[AM05] CrPdNi₄ in F-43m (remark: not the ground state): average DOS within approximately ±0.2 eV of the Fermi level = 2.043 states/eV per atom, electron spin polarization in an energy window around EF = 53.66 %, maximum site-projected spin moment = 2.583 μ_B
[HSE06 hybrid DFT] Lu₂AgSn in Fm-3m: average DOS within approximately ±0.2 eV of the Fermi level = 0.613 states/eV per atom, average vF = 4.714 10⁵ m/s
[WC] Cd₂PtAg in P4/mmm: heat of formation = -0.2 eV/atom
[AM05] YRh2Ga3 in P6/mmm: cell volume per atom = 17 A^3/atom
[DFT (PBEsol)] TaNi6Al in P4/mmm: cell volume per atom = 11 A^3/atom
[PET-OMat-S (machine-learned potential)] HfTaSi in Ima2: Debye temperature (elastic) = 368.1 K
[HSE06+BSE] LiAgNb₂O₆ in R3: lowest direct exciton binding energy = 0.520 eV, optical gap (lowest bright exciton) = 3.409 eV, index of refraction n at a wavelength of 589 nm accounting for electron-hole attraction = 2.364
[r2SCAN+D3(BJ)-ATM] Mg2GeSiP4 in I-4: heat of formation = -0.5 eV/atom
[HSEsol] Mg5CdPt4Au2 in I4/mmm: cell volume per atom = 16 A^3/atom
[HSE06 hybrid DFT] Sr₂CuCoSi₂ in P-4m2: total magnetic moment per atom = 0.3 μB per atom
[DFT (PBEsol)] KMgRhH₆ in F-43m (remark: without LO-TO splitting): highest Γ-point phonon frequency = 1908 cm^-1
[TPSSh] rock-salt BaSe in Fm-3m: calculated band gap Eg = 2.7 eV [lab value: band gap 3.7 eV]
[AM05] ordered In₀.₇₅Ga₀.₂₅As in P-4m2, under biaxial strain of +1.5% in the (110) plane (remark: without LO-TO splitting): highest Γ-point phonon frequency = 236 cm^-1
[r2SCAN meta-GGA] Sc4BiSb3Se4 in I4mm: unit-cell edge length a = 5.462 Å, unit cell dimension c = 19.88 Å, density ρ = 5.993 g cm⁻³, average nearest-neighbor distance = 2.805 Å
[r2SCAN meta-GGA] BaPdZn₂ in R-3m: cell volume per atom = 24 A^3/atom
[r2SCAN+SOC] Ba₃Sr₂N₂S₂ in Cm: cell volume per atom = 28 A^3/atom
[rVV10] ZrSn3S7Se in P3m1: K0 = 37 GPa
[r2SCAN+rVV10] Tl2SCl6 in Immm (remark: doubtful: it includes the strain energy of another functional's geometry): heat of formation = -0.8 eV/atom
[PET-OMat-S (machine-learned potential)] Ti3FeAl4 in P4/mmm: K0 = 117 GPa
[DFT (PBEsol)] magnesium hexafluorostannate (MgSnF₆) in Fm-3m: electron effective mass = 0.61 m_0
[DFT (PBEsol)] Nb₃CN₂ in Amm2: lowest zone-center optical phonon frequency (negative if imaginary) = 177.1 cm^-1, electron-phonon coupling parameter = 0.306, mean free path of electrons at 300 K = 8.857 nm
[r2SCAN meta-GGA] FeCuN in P4/nmm (remark: doubtful): heat of formation = 0.1 eV/atom
[HSE12] Co₂Ga₂Ge in P-3m1 (remark: without LO-TO splitting): highest Γ-point phonon frequency = 282 cm^-1
[vdW-DF-cx] Ca₂VO₃ in Immm, -0.8% strain applied along the [010] axis: total magnetic moment per atom = 0.0 μB per atom
[AFQMC] CsHBrI in Pm: cohesive energy = 2.485 eV/atom
[SevenNet-l3i5+D3(BJ) (machine-learned potential)] KNa₂P in Fm-3m (remark: without LO-TO splitting): highest Γ-point phonon frequency = 184 cm^-1
[r2SCAN meta-GGA] TaRu₃Ge₂ in P4/mmm, +0.8% strain applied along the [001] axis (remark: doubtful): energy relative to the unstrained structure = 0.807 meV per atom
[r2SCAN meta-GGA] SrAu₃Ga₂ in P6/mmm: density ρ = 10.97 g cm⁻³, average nearest-neighbor distance = 2.781 Å, unit-cell edge length a = 5.957 Å, unit cell dimension c = 4.030 Å, ⟨d⟩ from the Au site to its 8 NNs = 2.814 Å
[rVV10] Mg₂HfRh₄In in P4/mmm (remark: doubtful: the average over energy may be far from the value at the Fermi level itself, and can even change the other way): average DOS within approximately ±0.2 eV of the Fermi level = 0.228 states/eV per atom
[HSE06 hybrid DFT] BaGeP₂ in I-42d: calculated direct band gap = 1.453 eV
[DFT (PBEsol)] KPS in P2₁/m: heat of formation = -0.7 eV/atom
[DFT (PBEsol)] RbBe₂F₅ in C2, [010]–[100] shear strain: +3%: static dielectric constant = 5